First-principles data

rev-vdW-DF2 gives a 2D sheet of Ge2SSe (P2_1/m) (2 layers) a cleavage energy of 0.6 J/m2.
DFT (LDA) gives a B atom occupying a P lattice site (BP) in a sheet of Ti2Te2P (25% B) a work function of 5.3 eV.
MACE-MPA-0 (machine-learned potential) predicts that a neutral Al vacancy in Na3AlGeSe (Cc) (24-atom cell, from the pure elements) has a defect formation energy of 0.6 eV.
DFT-PBE gives the (100) surface of YCo2Ge2 (I4/mmm) (5.9 Å film) a density of states within about 0.2 eV of the Fermi level of 0.893 states/eV per atom.
PBE+D3 gives a 2D sheet of BiSb3Se2Te4 (Cm) (2 layers) an electron affinity of 4.4 eV.
DFT-PBEsol predicts that the (010) surface of Cd2ZnSeTe2 (Imm2) (6.6 Å film) has a surface energy of 0.3 J/m2.
revPBE gives the (100) surface of β-Ga2O3 (6.0 Å film) (remark: doubtful: it includes the strain energy of another functional's geometry) a surface energy of 0.2 J/m2.
hybrid DFT (HSE06) predicts that In2Al2N3P (Cm) has a computed smallest direct gap of 0.596 eV.